DFT results

bare (100) face of TiN, reaction thiophene → C4H3S* + H* (by C-H scission, on the surface's metal atoms), slab cell with a surface area of 1.16 nm² by optB88-vdW//r²SCAN+rVV10 (remark: r2SCAN+rVV10 missed its lab check on barriers) -> activation energy from the adsorbed state 1.72 eV, transition-state level, with the zero of energy at the separated reactants 0.66 eV
pair of neutral H and Se atoms in vacuum, lowest unrestricted SCF solution located by scalar-relativistic r²SCAN -> ⟨S²⟩ at 0.25 Å 0.75, ⟨S²⟩ at 0.3 Å 0.75, ⟨S²⟩ at 0.35 Å 0.75, ⟨S²⟩ at 0.4 Å 0.75, ⟨S²⟩ at 0.45 Å 0.75, ⟨S²⟩ at 0.5 Å 0.75
process WSF3(g) + e⁻ → WF3(g) + S⁺(g) + 2e⁻ by B2GP-PLYP-D3(BJ)//ωB97X-D3(BJ) (remark: not checked against measurements; a ground state's spin is unsure) -> 0 K thermochemical limit for the reaction 15.39 eV
reaction Ru(cyclo[C(CH(CH3)2)CHCHC(CH2)CHCH])(chd)* → Ru(chd)* + cyclo[C(CH(CH3)2)CHCHC(CH2)CHCH]* on Ru(0001), chd: 1,3-cyclohexadiene by optB88-vdW//rev-vdW-DF2 (remark: this method puts whole depositions too far uphill) -> energy of reaction with all species adsorbed separately -0.47 eV
tetragonal (P42/nmc) ZrO2 with Al on 12.5% of the cation sites and compensating vacancies on 3.12% of the O sites, with the dopants filling adjacent cation planes in turn, normal to the polar phase's a axis, relaxed lattice, Zr28Al4O62 simulation cell by PBEsol (remark: not checked against measurements) -> calculated energy band gap (counting any defect levels) 3.83 eV
a parallel bilayer of WS2 in AbA BcB stacking, sites lettered from the bottom, anions in capitals, doped by two symmetric gates, carriers at 300 K, atoms held fixed, steps are vacuum above minus below, each extrapolated to the plane midway between the outermost atoms by r²SCAN+rVV10 (remark: this method missed its lab check) -> ΔV at n_e = 3×10¹³ cm⁻² -14.2 mV
ML SnS2/ML Ga2S3 vdW heterostructure (Ga2S3 in the polar α-In2Se3 phase), (1×1)/(1×1) cell, lattice mismatch taken up by the polar layer, its dipole and fourfold-coordinated side facing SnS2 by rev-vdW-DF2 with spin-orbit coupling (remark: not checked against measurements) -> E_VBM − E_vac(top) at 0.33 of the way from Γ to M -5.787 eV, VBM weight on layer 1 from the bottom 100 %, VBM weight on layer 2 from the bottom 0.00 %, conduction band minimum at M relative to the top vacuum level -5.439 eV, layer-resolved CBM weight (layer 1, numbered bottom to top) 4 %, layer-resolved CBM weight (layer 2, numbered bottom to top) 96 %
loss of NH2 from Nb(NH2)4 to give Nb(NH2)3 in the gas phase by r²SCAN-D4//ωB97X-D3(BJ) (remark: not checked against measurements) -> bond dissociation energy D_0 3.81 eV